Calculations on Sn-site Si in rutile SnO2 in P42/mnm, No. 136 (neutral charge state) with HSE06 yield a radial distance R of the 4 nearest O atoms from Si of 1.85 angstrom, a longitudinal force constant ΦL(Si–O) for the 4 O atoms nearest to Si of 1.5 eV/Å², a d(Si–O) for the 5th–6th nearest O atoms of 1.88 angstrom and a k_stretch(Si–O) for the 5th–6th nearest O of -0.5 eV/Å². With PBEsol on r2SCAN geometries, we obtain for an extra Al atom in amorphous NbN (relaxed from the largest voids, mean over sites) (remark: the same calculation in r2SCAN missed its lab check; a learned potential made the glass; the glass settled further at some sites; single hops understate the barrier to diffusion) an Em of the easiest single hop of 1.61 eV and a solution energy at the transition state of the lowest-barrier hop (bulk Al reference) of 1.31 eV.